Simulation summary

LAK on r²SCAN geometries run on amorphous In-Ga-Zn oxide (In:Ga:Zn = 2:1:1), In atom (bonded to 5 O; 2.64 Å from the defect) at an O vacancy (charge +2; the missing O was bonded to 4 In; nearest metals In at 2.1 Å, In at 2.2 Å, In at 2.6 Å, In at 2.9 Å and In at 3.5 Å) (remark: such values missed their lab check, which had only other elements; a learned potential made the glass) finished: indium-115 quadrupolar coupling C_Q = -239 MHz
HSE06 on r²SCAN geometries run on non-crystalline In–Ga–Zn oxide with [In]:[Ga]:[Zn] = 10:1:1, In atom (bonded to 6 O; 3.80 Å from the defect) at an O vacancy (charge +2; the missing O was bonded to 3 In and 1 Zn; nearest metals Zn at 2.1 Å, In at 2.2 Å, In at 2.3 Å, In at 2.3 Å and Ga at 3.4 Å) (remark: such values missed their lab check, which had only other elements; a learned potential made the glass) finished: indium-115 quadrupolar coupling C_Q = 225 MHz